Calculated properties

amorphous phase of InGaZnO4 (270 K/ps quench), O atom (bonded to 1 Ga and 3 Zn; 3.23 Å from the defect) at an O vacancy (charge +2; the missing O was bonded to 2 In and 2 Zn; nearest metals In at 2.2 Å, In at 2.4 Å, Zn at 2.7 Å, Zn at 2.9 Å and Zn at 3.1 Å) / r²SCAN (remark: not checked against measurements; a learned potential made the glass; without the cell's charged background, about 0.2 eV higher per unit of positive charge; with the core hole its sign may differ) / initial-state O 1s core-level binding energy shift relative to the O average in the defect-free film 0.47 eV / initial-state chemical shift of the O 1s XPS binding energy from the same atom's defect-free value 0.15 eV